DFT results

DFT-HSE06 run on Cs3Cr2Cl9(10-11) surface (P63/mmc), terminated by Cl over Cs, from the bulk band edges finished: IP = 7.31 eV
r2SCAN with HSE06 band edges run on CaIn2F8 (C2/m), tin substituting for indium, defect formation energy minimized over growth conditions finished: formation energy E_f of the defect with charge +1 for a Fermi level at the top of the valence band = -4.51 eV, formation energy E_f of the defect with charge 0 for a Fermi level at the top of the valence band = 1.22 eV, formation energy E_f of the defect with charge -1 for a Fermi level at the top of the valence band = 6.40 eV